Calculated properties

DFT (r2SCAN) predicts that the (211) surface of Zr4CuAl (I422) (remark: on the ZrCu side of (211), next to Cu and Zr) has an energy of H2's fragments side by side in r2SCAN of -2.13 eV.